First-principles data

compound & symmetry & theory & volume [Å³ per atom] \\
\hline
Ti3Ir5 & Cmmm & DFT-r2SCAN & 14.6 \\
Sr2RhAg & P4/mmm & DFT-r2SCAN & 26.2 \\
Ca2IrPtZn & Imm2 & DFT-r2SCAN & 20.5 \\
Sc5NiPd4 & P4/mmm & DFT-r2SCAN & 17.4 \\